DFT results

[rev-vdW-DF2] α-cristobalite SiO2(101) with 4.9 single silanols per nm², band of the C-C stretch of CH bonded to two C and Ru (mixed with the bend of CH bonded to two C and Ru; the lower in wavenumber of 2 such; 2 modes per cell) at the reacting site after the step O-H* + Ru(EtCp)(dmpd) → O-Ru(EtCp)* + Hdmpd (dmpd = 2,4-dimethylpentadienyl), 1.6 nm² cell (remark: not checked against measurements; the product may have lower forms): absolute IR intensity A per cell (E-field perpendicular to the surface) = 1.2 km/mol
[DFT-PBEsol] Si(001)-(2×1):H surface, band of the scissor of BH2 bonded to Ge and Si (one mode per cell) at the reacting site after the step BH3(g) + H* → BH2* + H2(g) (at a surface Ge atom next to Si), 2.4 nm² supercell (remark: not checked against measurements; the product may have lower forms): absolute IR intensity A per cell (E-field perpendicular to the surface) = 5.3 km/mol